Computed values

Formula & Space group & System & Theory & Remark & Result \\
\hline
orthorhombic Bi2 Ca1 Mg1 Sr1 & Cmc21 & - & r²SCAN+rVV10 and r²SCAN & - & ν of the strongest IR band 163 cm⁻¹; integrated intensity of the strongest infrared absorption band 302 km/mol; total infrared absorption intensity 1105 km/mol; maximum polar LO phonon wavenumber 256 cm⁻¹ \\
CaNbO3 & Pnma & - & r²SCAN & - & root-mean-square displacement of Ca along one axis at 298 K 0.090 Å; root-mean-square displacement of Nb along one axis at 298 K 0.054 Å; root-mean-square displacement of O along one axis at 298 K 0.081 Å \\
tetragonal Ag1 Cu1 Ga2 Se4 & I-4 & T/K = 300 & r²SCAN & - & κL,a 2.2 W/m-K; κL along b 2.2 W/m-K; c-axis lattice thermal conductivity 2.0 W/m-K \\
La3WO6(BO3) & P63 & - & r²SCAN & - & maximum e33 over all directions 2.78 C m⁻²; maximum longitudinal piezoelectric voltage coefficient 79.9 mV m/N \\
ABW-type RbAlSiO4 & - & - & r²SCAN & signs depend on the cell's orientation & ionic Pockels tensor component r23^ion -0.87 pm/V; ionic Pockels tensor component r42^ion -0.59 pm/V; ionic Pockels tensor component r13^ion 0.72 pm/V; ionic Pockels tensor component r33^ion -0.55 pm/V; ionic Pockels tensor component r51^ion 0.36 pm/V \\
trigonal Ba3 Se1 Te2 & P-3m1 & T/K = 300 & r²SCAN+rVV10 & - & cubic-to-harmonic force ratio in percent at classical thermal displacements 20; four-phonon share of heat-carrying phonon scattering in per cent 15; percentage contribution of tunneling to thermal conductivity 2 \\
tetragonal B2 Mn5 Si1 & I4/mcm & - & r²SCAN & - & axial strain εa (%) at a volume strain of 1% 0.27; percentage lattice strain Δc/c at 1% volume dilatation 0.46 \\
trigonal Ca3 Se2 Te1 & P-3m1 & - & r²SCAN+rVV10 & - & rms vibrational amplitude of calcium in the c direction at 298 K 0.099 Å; rms vibrational amplitude of calcium in a direction perpendicular to c at 298 K 0.098 Å; rms vibrational amplitude of tellurium in the c direction at 298 K 0.091 Å; rms vibrational amplitude of tellurium in a direction perpendicular to c at 298 K 0.093 Å; rms vibrational amplitude of selenium in the c direction at 298 K 0.093 Å; rms vibrational amplitude of selenium in a direction perpendicular to c at 298 K 0.092 Å \\
monoclinic Ge2 Mg1 O6 Sr1 & C2/c & n-type carriers & r²SCAN with spin–orbit coupling & - & Seebeck coefficient (1e+18 cm⁻³ doping, 900 K) -520 uV/K; Seebeck coefficient (1e+19 cm⁻³ doping, 900 K) -323 uV/K; Seebeck coefficient (1e+20 cm⁻³ doping, 900 K) -145 uV/K \\
tetragonal Ag1 Al1 Se4 Sn1 & I-4 & - & r²SCAN with spin–orbit coupling & - & σ/τ (undoped, 900 K) 0.00062 ×10¹⁸ per Ω m s \\
monoclinic MnV2O6 (manganese(II) metavanadate) & C2/c & - & r²SCAN+U & - & average self-force constant of Mn 134 N/m; average self-force constant of V 747 N/m; average self-force constant of O 243 N/m \\
BaLaCuTe2Se & Cmcm & - & r²SCAN+rVV10 & - & specific isochoric heat capacity cv at T = 298 K 0.217 kJ/(kg K) \\
trigonal La1 O6 Rh2 & P-31m & T/K = 300 & r²SCAN & - & lattice thermal conductivity 5.9 W/m-K; monoisotopic lattice thermal conductivity 5.9 W/m-K; lattice contribution to the thermal conductivity with 100 nm grains 4.9 W/m-K; phonon thermal diffusivity 2.4 mm²/s; isochoric heat capacity per unit volume 2.42 MJ/(m³ K); anharmonic linewidth/frequency (heat-capacity-weighted, %) 1.4 \\
Ba2MnGe2O7 & P-421m & - & r²SCAN+U & - & rms vibrational amplitude of barium in the c direction at 298 K 0.094 Å; rms vibrational amplitude of barium in a direction perpendicular to c at 298 K 0.098 Å; rms vibrational amplitude of manganese in the c direction at 298 K 0.107 Å; rms vibrational amplitude of manganese in a direction perpendicular to c at 298 K 0.085 Å; rms vibrational amplitude of germanium in the c direction at 298 K 0.077 Å; rms vibrational amplitude of germanium in a direction perpendicular to c at 298 K 0.082 Å \\
Ni2FeAsO6 & R3 & at 300 K & r²SCAN+U & - & median mean free path of heat carriers 63 nm; median speed of heat-carrying phonons 3.9 km s⁻¹; median phonon lifetime (heat-carrying modes) 14 ps \\
monoclinic Hf3 O8 Sr2 & C2/m & n-type carriers & HSE06 with spin–orbit coupling & - & Seebeck coefficient (1e+18 cm⁻³ doping, 900 K) -726 uV/K; Seebeck coefficient (1e+19 cm⁻³ doping, 900 K) -527 uV/K; Seebeck coefficient (1e+20 cm⁻³ doping, 900 K) -331 uV/K; Seebeck coefficient (1e+21 cm⁻³ doping, 900 K) -152 uV/K \\